Computed values

With DFT-r2SCAN, we obtain for TaN (space group I41md) a calculated VBM–CBM gap of 0.75 eV. Measurements on TaN (ε, hexagonal B35) find a band gap of 0 eV (a metal, no gap).